DFT results

Mg2GaAl2 (P2/m) / mBEEF / E_f -0.04 eV atom⁻¹
NaInW₂O₈ (sodium indium tungstate) (P3̄m1) / optB88-vdW (remark: doubtful: it includes the strain energy of another functional's geometry) / E_f -2.21 eV atom⁻¹